DFT results

BiTeI (P3m1), sheet, 2 layers by r2SCAN+SOC (remark: doubtful) → valence band maximum below the vacuum level 6.02 eV